Task: estimate the DFT-r2SCAN result for Ba2F5 (Ibam).
Answer: a 6.944 Å, unit-cell edge length b 13.70 Å, c lattice constant 4.952 Å, ρ 5.212 g/cm³ and mean distance to the closest neighbouring atom 2.561 Å

Task: estimate the DFT-r2SCAN result for Zr3SnO8 (P-43m).
Answer: a 5.128 Å, ρ 6.407 g/cm³ and mean distance to the closest neighbouring atom 2.064 Å

Q: What does DFT-r2SCAN give for La2Rh3Zn (R-3m)?
A: The a is 5.735 Å, the c lattice constant is 11.95 Å, the ρ is 9.540 g/cm³ and the mean distance to the closest neighbouring atom is 2.691 Å.

Task: estimate the DFT-r2SCAN result for Sr4Au2N (I4/mmm).
Answer: a 5.107 Å, c lattice constant 15.82 Å, ρ 6.103 g/cm³ and mean distance to the closest neighbouring atom 2.751 Å